With r²SCAN molecular dynamics, we obtain for the recoil ejection of SiF3 from the surface of Si0.5Ge0.5(100)-(2×1), with one H on each dimer atom, then modified (added HF: 2.4 per nm²) (kick along the outward normal to the group SiF3 as a whole, which has 1 Si-Ge bond to the surface and whose Si lies 1.01 Å below the highest atom, 1.22 nm² cell at 0 K, one trajectory after a recoil of 4.088 eV) a rise of the SiF3 (at 17.8 fs) of 0.53 Å, a rise of the SiF3 (at 37.3 fs) of 1.03 Å, a rise of the SiF3 (at 59.8 fs) of 1.51 Å, a rise of the SiF3 (at 89.8 fs) of 2.00 Å and a rise of the SiF3 (at 131.8 fs) of 2.50 Å.
Calculations on the recoil ejection of SiF3 from the surface of Si(111), with one H on each top Si atom, then modified (added HF: 2.6 per nm²) (kick along the outward normal to the group SiF3 as a whole, which has 1 Si-Si bond to the surface and whose Si lies 0.65 Å below the highest atom, 1.15 nm² cell at 0 K, one trajectory after a recoil of 5.535 eV) with r²SCAN molecular dynamics yield a rise of the SiF3 (at 14.8 fs) of 0.51 Å, a rise of the SiF3 (at 31.3 fs) of 1.02 Å, a rise of the SiF3 (at 50.8 fs) of 1.53 Å, a rise of the SiF3 (at 73.3 fs) of 2.02 Å and a rise of the SiF3 (at 103.3 fs) of 2.52 Å.